{"compound": "YCr2Si2", "space_group": "I4/mmm", "method": "r2SCAN", "ΔHf [eV per atom]": -0.57}
{"compound": "La2CuScS5", "space_group": "Pnma", "system": "spin polarization neglected", "method": "r2SCAN+rVV10", "ΔHf [eV per atom]": -2.06}
{"compound": "Lu5B9O21", "space_group": "P2/c", "method": "r2SCAN", "ΔHf [eV per atom]": -3.06}
{"compound": "Zn2Ti2O5", "space_group": "C2/m", "method": "r2SCAN+U", "ΔHf [eV per atom]": -2.54}
{"compound": "CoGeMoSe6", "space_group": "P1", "method": "r2SCAN+rVV10", "ΔHf [eV per atom]": -0.43}
{"compound": "Co6PtCu", "space_group": "Fm-3m", "method": "r2SCAN", "ΔHf [eV per atom]": 0.02}
{"compound": "ScCrTaO7", "space_group": "P1", "method": "r2SCAN+rVV10", "ΔHf [eV per atom]": -2.78}
{"compound": "Bi3O2Se3", "space_group": "I4/mmm", "method": "r2SCAN+D4", "ΔHf [eV per atom]": -0.79}
{"compound": "Sr2Mg3O5", "space_group": "C2/m", "method": "r2SCAN", "ΔHf [eV per atom]": -2.89}
{"compound": "In3Ga2Sb5", "space_group": "Cmc21", "method": "r2SCAN+rVV10", "ΔHf [eV per atom]": -0.19}
{"compound": "Co4Ge5", "space_group": "P-4c2", "method": "r2SCAN", "ΔHf [eV per atom]": -0.02}
{"compound": "Hf4Mo", "space_group": "P213", "system": "no spin", "method": "r2SCAN", "ΔHf [eV per atom]": 0.09}
{"compound": "Co3Au", "space_group": "P63/mmc", "method": "r2SCAN", "ΔHf [eV per atom]": 0.11}
{"compound": "FeNi2Au", "space_group": "P4/mmm", "method": "r2SCAN", "ΔHf [eV per atom]": 0.02}
{"compound": "HfMo2Mn", "space_group": "P4mm", "method": "r2SCAN", "ΔHf [eV per atom]": 0.00}
{"compound": "SrHfS4", "space_group": "C2/m", "method": "r2SCAN+rVV10", "ΔHf [eV per atom]": -1.62}